The neutral vacancy (site 2 of 4) in elemental sulfur (S) (P2$_{1}$2$_{1}$2$_{1}$) (relative to the pure elements, supercell of 32 atoms) was studied in PBEsol+D3(BJ) (remark: doubtful: it includes the strain energy of another functional's geometry), where its formation energy equals 0.29 eV. Within r2SCAN+rVV10, CdGeInSe$_{4}$Tl (I222) (remark: doubtful: the cell and its end members may not have kept one structure) is found to have a ΔH$_{mix}$ relative to Tl$_{2}$CdGeSe$_{4}$ (I-42m) and In$_{2}$CdGeSe$_{4}$ (I-42m) of 1.128 meV per atom. a (10-11)-oriented Ag$_{3}$Au$_{2}$ surface (R-3m) (slab thickness = 9.9 Å) was studied in r²SCAN, where its calculated band gap E$_{g}$ equals 0.00 eV. A neutral Pd-on-Mg antisite in MgPdZr (P31m) (27 atoms per supercell) was studied in mBEEF, where its DOS near E$_{F}$ (about ±0.4 eV) equals 0.787 states/eV per atom. Within r2SCAN+D3(BJ), Sr2ScBiO6 (P21/c) is found to have a calculated maximum bandgap in the neighbourhood of the Fermi energy of 2.726 eV and a calculated gap between the highest occupied and lowest unoccupied levels of 2.726 eV. MgMo$_{2}$O$_{8}$Zn (P2) was studied in HSE, where its ΔH$_{mix}$ relative to ZnMoO$_{4}$ (P2/c) and MgMoO$_{4}$ (P2/c) equals -0.250 meV per atom. Zn substituting for Cu in CuSn2S4 (I41/amd) (1 in 4) was studied in GGA-PBEsol, where its DOS near E$_{F}$ (about ±0.4 eV) equals 0.396 states/eV per atom. Within r²SCAN, a (100)-oriented CaClFeO$_{2}$ surface (C2/m) (slab thickness = 4.7 Å) (remark: not the ground state) is found to have a DOS near E$_{F}$ (about ±0.2 eV) of 0.196 states/eV per atom, a DOS spin polarization near E$_{F}$ of -31.57 % and a max. atomic spin moment m$_{s}$ of 3.166 μB. Within MACE-MPA-0 (machine-learned potential), a neutral Ga-on-P antisite (site 1 of 3) in In3Ga2P5 (Imm2) (30-atom cell, from the pure elements) is found to have a formation energy of 1.28 eV. a (11-20)-oriented C$_{3}$Si$_{5}$ surface (P3m1) (slab thickness = 7.9 Å) was studied in GGA-PBEsol, where its surface energy equals 1.47 J/m². Within PET-OMAD-S (machine-learned potential), a Mg-for-Ca substitution in CaGe$_{3}$Rh (I4mm) (1 out of 5) is found to have a substitution energy E$_{sub}$ of 1.97 eV. Within r²SCAN, an Ag-for-Si substitution (site 2 of 3) in silicon(IV) oxide (SiO$_{2}$) (C2/m) (1 out of 12) is found to have a total spin magnetic moment of the cell of 1 μB and a max. atomic spin moment m$_{s}$ of 0.322 μB. Ag$_{7}$Cu (P4/mmm) was studied in r²SCAN, where its ΔH$_{f}$ equals 0.03 eV/atom. A Sn-for-As substitution (site 2 of 2) in As$_{5}$Ga$_{6}$P (P31m) (1 out of 15) was studied in r2SCAN+D3(BJ)-ATM (remark: doubtful), where its substitution energy E$_{sub}$ equals 1.89 eV. Within r2SCAN+rVV10, a (11-20)-oriented GaPtTi surface (P6$_{3}$/mmc) (slab thickness = 8.7 Å) (remark: doubtful: it includes the strain energy of another functional's geometry) is found to have a surface energy of 2.20 J/m². a (001)-oriented AsCaZn surface (C2/m) (slab thickness = 12.7 Å) was studied in SG4, where its calculated smallest valence-to-conduction band gap at the same k-point equals 0.984 eV. Within r²SCAN, O substituting for F (site 1 of 2) in Li5HF4 (R-3m) (1 in 16) is found to have a lattice parameter a of 2.839 Å, a lattice parameter c of 34.73 Å, a mean distance between the dopant and its 6 nearest neighbours of 1.917 Å and a relative change in mean atomic volume of 1.255 %. Within GGA-PBEsol, Nb substituting for Mo (site 2 of 2) in Mo2Ir5Pt (Amm2) (1 in 8) is found to have a DOS near E$_{F}$ (about ±0.4 eV) of 0.693 states/eV per atom. a (100)-oriented Pt$_{5}$Rh$_{2}$ surface (C2/m) (slab thickness = 8.6 Å) was studied in r²SCAN, where its nearest-neighbor distance averaged over all atoms equals 2.659 Å, its geometric slab thickness excluding atomic radii equals 7.645 Å and its min. internuclear distance equals 2.598 Å. Within HSE, the (100) surface of LaCuIrGe2 (I-4m2) (8.3 Å film) is found to have a DOS near E$_{F}$ (about ±0.2 eV) of 0.404 states/eV per atom. A Ge-for-Sn substitution in CrSe$_{4}$SnZn (Imma) (1 out of 4) was studied in r2SCAN+rVV10, where its DOS near E$_{F}$ (about ±0.4 eV) equals 0.302 states/eV per atom, its DOS spin polarization near E$_{F}$ equals 33.73 %, its total spin magnetic moment of the cell equals 11.5 μB and its max. atomic spin moment m$_{s}$ equals 3.111 μB. a (001)-oriented O$_{4}$RhTa surface (P2/c) (slab thickness = 10.2 Å) was studied in r²SCAN, where its surface energy equals 1.81 J/m². Within HISS, a (11-20)-oriented AuCuPt$_{2}$ surface (R-3m) (slab thickness = 12.4 Å) (remark: doubtful: it includes the strain energy of another functional's geometry) is found to have a surface energy of 1.76 J/m². MgPb$_{6}$S$_{7}$ (C2/m) was studied in HSE, where its min. internuclear distance equals 2.623 Å. Within r2SCAN+SOC, BaAuSn3 (I4mm) is found to have a DOS near E$_{F}$ (about ±0.2 eV) of 0.235 states/eV per atom. A neutral Cu-on-Y antisite in CuMg$_{2}$Y$_{2}$ (C2/c) (relative to the pure elements, supercell of 30 atoms) was studied in HSE (remark: doubtful: it includes the strain energy of another functional's geometry), where its formation energy equals 0.91 eV. Within PET-OMAD-S (machine-learned potential), Al$_{2}$As$_{3}$Ga$_{3}$N$_{2}$ (R3m) (remark: without LO-TO splitting) is found to have a maximum zone-center phonon frequency (no LO-TO splitting) of 606 cm^-1. IrRh$_{5}$W$_{2}$ (Amm2) was studied in HSE12s, where its DOS near E$_{F}$ (about ±0.4 eV) equals 0.530 states/eV per atom. Within SevenNet-0 (machine-learned potential), Co2Ni2Cu3 (R-3m) is found to have a mean atomic volume of 11.2 Å3/atom. Within N12, a neutral Cr-site vacancy in CrPPt$_{5}$ (P4/mmm) (relative to the pure elements, supercell of 28 atoms) (remark: doubtful: it includes the strain energy of another functional's geometry) is found to have a formation energy of 1.46 eV. NbW2Mo4 (Fmmm) was studied in r²SCAN, where its lattice parameter a equals 3.172 Å, its lattice parameter b equals 4.486 Å, its lattice parameter c equals 31.47 Å, its density ρ equals 12.52 g/cc, its nearest-neighbor distance averaged over all atoms equals 2.725 Å and its min. internuclear distance equals 2.715 Å. a (110)-oriented Ga$_{4}$Mg$_{2}$Zn$_{3}$ surface (Fmmm) (slab thickness = 6.6 Å) was studied in HISS (remark: doubtful: the cells may differ in a second way, such as a distortion that only some of them made, so their differences needn't come from the stated change), where its DOS near E$_{F}$ (about ±0.2 eV) equals 0.253 states/eV per atom.